Computed values

| Compound | Space group | System | Functional | CO adsorption energy (BEEF-vdW) [eV] |
|---|---|---|---|---|
| Zr4BN3 | Pm-3m | (100) surface | BEEF-vdW, on RPBE's structures | -1.34 |